compound; space group; functional; computed E_g [eV]
Be2Ge3O8; C2/m; DFT (r2SCAN); 2.9